Task: estimate the transition-state theory on r²SCAN+rVV10 result for the reaction O-[C3H9Si]* + WF6 → O-WF5* + [C3H9Si]F at a full inhibitor layer of (dimethylamino)trimethylsilane (bound by SiMe3(NMe2) + H* → SiC3H9* + C2H7N; 2.7 per nm²) on amorphous Al2O3 with 7.2 OH per nm² (1.11 nm² cell, gas at 10 Pa) (remark: not checked against measurements; one patch of a glass that a learned potential made; the slab has a lower form; with estimated vibrations).
Answer: Arrhenius activation energy at 400 °C, relative to the adsorbed state 0.89 eV, lg(A/s⁻¹) for the forward reaction of the adsorbed reactant, T = 400 °C 10.5, lg(k/s⁻¹) for the reaction starting from the adsorbed state, 400 °C 3.8, log k_b (base 10, backward reaction, s⁻¹) at 400 °C -3.8 and log10 of the reaction probability at 400 °C -9.3

Task: estimate the transition-state theory on optB88-vdW//r²SCAN+rVV10 result for Mo(CO)6 adsorbed on a full inhibitor layer of (dimethylamino)dimethyl(octyl)silane (bound by SiMe2(nOct)(NMe2) → SiC12H28N* + ½ H2; 1.1 per nm²) on bare TiN(100) (1.78 nm² cell) (remark: not checked against measurements; with estimated vibrations).
Answer: Arrhenius activation energy of molecular desorption at 250 °C 1.01 eV, log10 k_des (k_des in s⁻¹) for desorption of the intact molecule at 150 °C 6.8, log10 k_des (k_des in s⁻¹) for desorption of the intact molecule at 250 °C 9.1 and log10 k_des (k_des in s⁻¹) for desorption of the intact molecule at 350 °C 10.7

Task: estimate the transition-state theory on ωB97M-V//r²SCAN+rVV10 result for HfCl4 adsorbed on a full inhibitor layer of benzoic acid (bound by PhCOOH + OH* → C7H5O2* + H2O; 3.4 per nm²), less one molecule per cell, on OH-terminated amorphous SiO2 (4.1 OH nm⁻²) (1.45 nm² supercell) (remark: not checked against measurements; one patch of a glass that a learned potential made; the slab has a lower form; with estimated vibrations).
Answer: Arrhenius activation energy of molecular desorption at 250 °C 1.66 eV, log10 k_des (k_des in s⁻¹) for desorption of the intact molecule at 150 °C -1.5, log10 k_des (k_des in s⁻¹) for desorption of the intact molecule at 250 °C 2.3 and log10 k_des (k_des in s⁻¹) for desorption of the intact molecule at 350 °C 4.8

Q: What does transition-state theory on rev-vdW-DF2//r²SCAN+rVV10 give for the reaction [C4H12NSi]* + Ru(tmm)(CO)3 → [C4H12NSi]Ru(tmm)(CO)2* + CO (Ru(tmm)(CO)3 = tricarbonyl(trimethylenemethane)ruthenium) at a full inhibitor layer of bis(dimethylamino)dimethylsilane (bound by SiMe2(NMe2)2 + H* → SiC4H12N* + C2H7N; 2.0 per nm²) on amorphous MoO3, OH coverage 4.1 nm⁻² (native MoOx model) (supercell area 1.46 nm², p_gas = 10 Pa) (remark: not checked against measurements; an unconfirmed saddle; one patch of a glass that a learned potential made; with estimated vibrations)?
A: The Arrhenius activation energy at 250 °C, relative to the adsorbed state is 1.67 eV, the lg(k/s⁻¹) for the reaction starting from the adsorbed state, 250 °C is -2.9, the log k_b (base 10, backward reaction, s⁻¹) at 250 °C is 4.0 and the log10 of the reaction probability at 250 °C is -17.3.

Task: estimate the transition-state theory on optB88-vdW//r²SCAN+rVV10 result for the reaction MoO2(acac)2 → MoO(acac)2* + O* (MoO2(acac)2 = bis(acetylacetonato)dioxomolybdenum) on pristine Pt(111) (supercell area 1.67 nm², p_gas = 10 Pa) (remark: r2SCAN+rVV10 missed its lab check on sticking probabilities; a higher saddle may lie on the way; an unconfirmed saddle; its electronic state is in doubt; the product can fall back, so it assumes a further step that takes 1 s; with estimated vibrations).
Answer: log10(r_net / s⁻¹) per site at 150 °C, competing reactions neglected -2.8, log10(r_net / s⁻¹) per site at 250 °C, competing reactions neglected -4.6, log10(r_net / s⁻¹) per site at 350 °C, competing reactions neglected -6.7 and log10(r_net / s⁻¹) per site at 450 °C, competing reactions neglected -8.1

Task: estimate the r²SCAN+rVV10 result for the reaction O-H* + Hf(NMe2)4 → O-Hf(NMe2)3* + HNMe2 (Hf(NMe2)4 = tetrakis(dimethylamido)hafnium) at a full inhibitor layer of (dimethylamino)dimethyl(3,3,3-trifluoropropyl)silane (bound by SiMe2(C2H4CF3)(NMe2) + H* → SiC5H10F3* + C2H7N; 1.7 per nm²) on OH-terminated amorphous HfO2 (6.7 OH nm⁻²) (1.19 nm² supercell) (remark: a surface atom is drawn up, over an unknown barrier; one patch of a glass that a learned potential made).
Answer: transition-state H–N distance (reacting atoms) 1.49 angstrom, transition-state Hf–O distance (reacting atoms) 2.33 angstrom, transition-state O–H distance (reacting atoms) 1.09 angstrom and transition-state Hf–N distance (reacting atoms) 2.22 angstrom

Task: estimate the transition-state theory on r²SCAN+rVV10 result for tetraisopropoxohafnium adsorbed on a full inhibitor layer of aniline (bound by aniline → C6H6N* + ½ H2; 2.7 per nm²), less one molecule per cell, on pristine W(110) (1.48 nm² supercell) (remark: not checked against measurements; with estimated vibrations).
Answer: Arrhenius activation energy of molecular desorption at 250 °C 1.52 eV, base-10 logarithm of the Arrhenius A factor for non-dissociative desorption in s⁻¹ at 250 °C 22.6, log10 k_des (k_des in s⁻¹) for desorption of the intact molecule at 150 °C 4.4, log10 k_des (k_des in s⁻¹) for desorption of the intact molecule at 250 °C 7.9 and log10 k_des (k_des in s⁻¹) for desorption of the intact molecule at 350 °C 10.3

Task: estimate the optB88-vdW//r²SCAN+rVV10 result for the reaction [C12H28NSi]* + HfCp(NMe2)3 → NMe2* + [C12H28NSi]Hf(C5H5)(NMe2)2* (HfCp(NMe2)3 = (cyclopentadienyl)tris(dimethylamido)hafnium) at a full inhibitor layer of (dimethylamino)dimethyl(octyl)silane (bound by SiMe2(nOct)(NMe2) → SiC12H28N* + ½ H2; 1.3 per nm²) on pristine Cu(111) (1.48 nm² supercell) (remark: not checked against measurements).
Answer: E_TS relative to the separated reactants 1.53 eV, reaction barrier from the adsorbed state 2.53 eV and E(adsorbed products) − E(separated reactants) 0.39 eV

Q: What does transition-state theory on rev-vdW-DF2//r²SCAN+rVV10 give for the reaction Ru(EtCp)2 → C14H17Ru* + H* (by C-H scission; Ru(EtCp)2 = bis(ethylcyclopentadienyl)ruthenium) at a full inhibitor layer of 1-hexene (bound by BuCHCH2 → C6H11* + ½ H2; 4.4 per nm²) on bare Ru(0001) (1.57 nm² cell, gas at 10 Pa) (remark: not checked against measurements; with estimated vibrations)?
A: The Arrhenius activation energy at 250 °C, relative to the adsorbed state is 1.88 eV, the lg(k/s⁻¹) for the reaction starting from the adsorbed state, 250 °C is -5.2, the log k_b (base 10, backward reaction, s⁻¹) at 250 °C is 7.3 and the log10 of the reaction probability at 250 °C is -18.9.

Q: What does rev-vdW-DF2//r²SCAN+rVV10 give for the reaction Si-H* + GeCl4 → Si-Cl* + GeHCl3 on Si0.5Ge0.5(100)(2×1) at 1 ML H coverage (one H on each dimer atom) (1.22 nm² supercell) (remark: r2SCAN+rVV10 missed its lab check on barriers; one random arrangement of the alloy)?
A: The reaction barrier from the adsorbed state is 1.14 eV and the E_TS relative to the separated reactants is 0.82 eV.

Task: estimate the transition-state theory on r²SCAN+rVV10 result for RuO4 adsorbed on (3 OH + 1 H2O) per 4 top Ga atoms on GaN(0001) (1.05 nm² supercell) (remark: not checked against measurements; the polar slab has an unscreened field; the slab has a lower form).
Answer: Arrhenius activation energy of molecular desorption at 250 °C 0.36 eV, base-10 logarithm of the Arrhenius A factor for non-dissociative desorption in s⁻¹ at 250 °C 15.4, log10 k_des (k_des in s⁻¹) for desorption of the intact molecule at 150 °C 11.2, log10 k_des (k_des in s⁻¹) for desorption of the intact molecule at 250 °C 12.0, log10 k_des (k_des in s⁻¹) for desorption of the intact molecule at 350 °C 12.5 and log10 k_des (k_des in s⁻¹) for desorption of the intact molecule at 450 °C 12.9

Q: What does rev-vdW-DF2//r²SCAN+rVV10 give for the reaction Mo(PhEt)(PhEt·H)* + H2 → MoH(PhEt)* + PhEt·H2 on amorphous TiO2 (4.1 OH per nm²) after chemisorption of Mo(PhEt)2 as O-Mo(PhEt)(PhEt·H)* at O-H* sites, with no ligand released (1.46 nm² supercell) (remark: not checked against measurements; a lower path may exist; one patch of a glass that a learned potential made; other bonds change too; the precursor's own reaction is doubtful)?
A: The reaction barrier from the adsorbed state is 0.84 eV and the E_TS relative to the separated reactants is 0.75 eV.

Task: estimate the transition-state theory on rev-vdW-DF2//r²SCAN+rVV10 result for tricarbonyl(trimethylenemethane)ruthenium adsorbed on a full inhibitor layer of aniline (bound by aniline → C6H6N* + ½ H2; 3.4 per nm²), less one molecule per cell, on bare W-terminated (0001) WC (0.88 nm² supercell) (remark: not checked against measurements; the layer has a lower form; with estimated vibrations).
Answer: Arrhenius activation energy of molecular desorption at 250 °C 1.77 eV, log10 k_des (k_des in s⁻¹) for desorption of the intact molecule at 150 °C -0.9, log10 k_des (k_des in s⁻¹) for desorption of the intact molecule at 250 °C 3.1 and log10 k_des (k_des in s⁻¹) for desorption of the intact molecule at 350 °C 5.9

Task: estimate the transition-state theory on r²SCAN+rVV10 result for the reaction C2H3O2* + H2 → AcOH + H* at a full inhibitor layer of acetic acid (bound by AcOH → C2H3O2* + H*; 3.2 per nm²) on bare C54-TiSi2(001) (1.57 nm² cell, gas at 10 Pa) (remark: this method missed its lab check on layers' densities and losses; other bonds change too; the loss may only thin the layer; the saddle covers only part of the step; the slab has a lower form).
Answer: log10(r_net / s⁻¹) per site at 150 °C, competing reactions neglected -10.7, log10(r_net / s⁻¹) per site at 250 °C, competing reactions neglected -6.9, log10(r_net / s⁻¹) per site at 350 °C, competing reactions neglected -4.4 and log10(r_net / s⁻¹) per site at 450 °C, competing reactions neglected -3.0

Task: estimate the transition-state theory on optB88-vdW//r²SCAN+rVV10 result for tricarbonyl(trimethylenemethane)ruthenium adsorbed on a full inhibitor layer of butanethiol (bound by BuSH → C4H9S* + H*; 4.4 per nm²) on bare NiSi(010) slab cut from the Pnma cell with b as its shortest edge (1.13 nm² supercell) (remark: not checked against measurements; the slab has a lower form; with estimated vibrations).
Answer: Arrhenius activation energy of molecular desorption at 250 °C 0.65 eV, log10 k_des (k_des in s⁻¹) for desorption of the intact molecule at 150 °C 9.8, log10 k_des (k_des in s⁻¹) for desorption of the intact molecule at 250 °C 11.3 and log10 k_des (k_des in s⁻¹) for desorption of the intact molecule at 350 °C 12.3

Task: estimate the HSE06-D3(BJ)//r²SCAN+rVV10 result for the reaction Si-H* + Hf(MeCp)2Me(OMe) → Si-Hf(MeCp)2(OMe)* + CH4 (Hf(MeCp)2Me(OMe) = methoxo(methyl)bis(methylcyclopentadienyl)hafnium) on Si(110), with one H on each top Si atom (1.25 nm² cell) (remark: r2SCAN+rVV10 missed its lab check on barriers).
Answer: reaction barrier from the adsorbed state 1.43 eV and E_TS relative to the separated reactants 0.71 eV